{"formula": "amorphous indium gallium zinc oxide with an atomic ratio of In:Ga:Zn = 1:1:2", "case": "In atom (bonded to 6 O; 2.85 Å from the defect) at interstitial H (charge -1; as a hydroxyl; nearest metals Zn at 2.6 Å, Zn at 2.6 Å, Ga at 2.6 Å, Ga at 2.6 Å and In at 2.9 Å)", "xc": "DFT-r2SCAN", "remark": "not checked against measurements; a learned potential made the glass; metals trap two of the electrons, and in HSE06 such forms are almost never as stable as charge +1; includes a lasting rearrangement of the glass; without the cell's charged background, about 0.2 eV higher per unit of positive charge; with the core hole its sign may differ", "initial-state In 1s binding energy relative to the average for indium in the defect-free film [eV]": 0.02, "initial-state contribution to the In 1s binding energy shift, referenced to the same atom with no defect present [eV]": -0.11}
{"formula": "self-localized holes in the peroxide configuration (q = +2) in an amorphous Ga-Zn-O network with 5 Ga to every 1 Zn", "case": "on atoms within a few Å of an O site at the top of the valence band, originally bonded to Zn at 1.89 Å, Ga at 1.90 Å, Zn at 1.95 Å, Fermi level at the conduction band minimum, against the perfect film", "xc": "DD-PBE0", "remark": "a learned potential made the glass; not checked against measurements, and a related check on crystals missed; one site in one model", "E_f (q = +2) [eV]": 6.15}